Task: estimate the HSE06 hybrid DFT result for In on Si's site with added H near the interface of pseudomorphic Si0.75Ge0.25 on Si(001) (3.4 Å from interface 1 on the Si side) (remark: one site in one model; one charge is only metastable; the passivant doesn't stay bonded at the defect; this method missed its lab check).
Answer: E_t − E_v (0/-1), Si0.75Ge0.25 1.78 eV and E_t − E_v (0/-2), Si0.75Ge0.25 1.16 eV